Computed values

| crystal | case | theory | remark | energy relative to N on the surface [eV] |
|---|---|---|---|---|
| subsurface interstitial N under the stepped Mo(321) surface | the most weakly bound atom of an adsorbed layer of 5.4 N atoms/nm² (3 per cell), with the others left on the surface, most stable site up to 2.15 Å deep | RPBE on rescaled rev-vdW-DF2 geometries | the same calculation in rev-vdW-DF2 missed its lab check on pure metals | 1.33 |
| subsurface interstitial N under the Pt(111) surface | the most weakly bound atom of an adsorbed layer of 10.6 N atoms/nm² (5 per cell), with the others left on the surface, most stable site up to 2.15 Å deep | RPBE on rescaled rev-vdW-DF2 geometries | the same calculation in rev-vdW-DF2 missed its lab check on pure metals; reference state: metastable, as a structure with two adatoms bonded lies lower | 0.19 |